First-principles data

[MS2] α-GeTe: calculated band gap = 0.48 eV; vs experiment: optical gap 0.8 eV (crystalline, approximate absorption edge, probably Burstein-shifted above the true gap)
[mTASK] MgMnSe2 [P-4m2, tetragonal], (001) in-plane biaxial strain of -1% (remark: doubtful: the cells may be in different spin or electronic states, so their differences needn't come from the stated change): calculated band gap = 3.46 eV
[HSE06] Pb2S3 [P21/c, monoclinic], P = 2 GPa: calculated band gap = 1.82 eV
[WC] AgAu3In3Sb2 [C2221, orthorhombic]: calculated band gap = 0.00 eV
[HSE12] IrRe3 [Pm-3m, cubic], (001) in-plane biaxial strain of +1%: calculated band gap = 0.00 eV
[HSE06] BaFeO6Pt [P-31c, trigonal], AFM stacking of FM (0001) layers: calculated band gap = 0.00 eV
[LDA] CdSe2Sn [P3m1, trigonal], in the unit cell of PbCdSe2: calculated band gap = 0.26 eV
[DSH] ordered Rb0.25K0.75I [Cmmm, orthorhombic], in the unit cell of RbTl3I4: calculated band gap = 6.46 eV
[PBEsol+DMFT] A15 V3Si [Pm-3n], +0.75% shear strain between [110] and [001]: calculated band gap = 0.00 eV; vs experiment: unstrained V3Si (Pm-3n): band gap 0 eV (a metal, no gap)
[HSE06] FeGa3 [P42/mnm]: calculated band gap = 0.96 eV
[HSE06] B2FeHfIr [I-4m2, tetragonal]: calculated band gap = 0.00 eV
[PBEsol] Hf2Ni3Pt3 [Pmmm, orthorhombic]: calculated band gap = 0.00 eV